Calculated properties

aluminium nitride, hydrogen interstitial defect neighboring carbon substituting for nitrogen, charge -1, spin 1/2, about Cs symmetry, nucleus: Al with 1 H at 1.80 Å, 3 N at 1.92 Å and 1 C at 1.96 Å, 1.8 Å from the atom with the most spin by HSE06 hybrid DFT (remark: this charge is never the stable one; the isotropic part lacks core polarization) -> smallest-magnitude principal value of the ²⁷Al hyperfine tensor 8.68 MHz, principal ²⁷Al hyperfine coupling of second-largest magnitude 9.17 MHz, principal ²⁷Al hyperfine coupling of largest magnitude 18.1 MHz
rutile (titanium(IV) oxide), aluminum substituting for titanium, charge 0, spin 1/2, about C1 symmetry, nucleus: Al with 6 O at 1.87 to 1.95 Å, part of the defect, 1.95 Å from the atom with the most spin by HSE06 hybrid DFT (remark: the isotropic part lacks core polarization) -> smallest-magnitude principal value of the ²⁷Al hyperfine tensor -16.5 MHz, principal ²⁷Al hyperfine coupling of second-largest magnitude -19.6 MHz, principal ²⁷Al hyperfine coupling of largest magnitude -19.8 MHz
corundum (aluminum(III) oxide), iron interstitial defect, charge +1, spin 3/2, about Ci symmetry, nucleus: Al with 6 O at 1.84 to 2.03 Å and 1 Fe at 2.19 Å, 2.19 Å from the atom with the most spin, mean of 2 alike by HSE06 hybrid DFT (remark: the isotropic part lacks core polarization) -> smallest-magnitude principal value of the ²⁷Al hyperfine tensor -20.9 MHz, principal ²⁷Al hyperfine coupling of second-largest magnitude -23.4 MHz, principal ²⁷Al hyperfine coupling of largest magnitude -23.5 MHz
β-Si3N4 [P63/m], Al on Si's site next to interstitial O, charge +1, spin 1, about C1 symmetry, nucleus: Al with 4 N at 1.79 to 1.95 Å and 1 O at 1.92 Å, part of the defect, 1.88 Å from the atom with the most spin by HSE06 hybrid DFT (remark: the isotropic part lacks core polarization) -> smallest-magnitude principal value of the ²⁷Al hyperfine tensor -23.2 MHz, principal ²⁷Al hyperfine coupling of second-largest magnitude -23.6 MHz, principal ²⁷Al hyperfine coupling of largest magnitude -23.9 MHz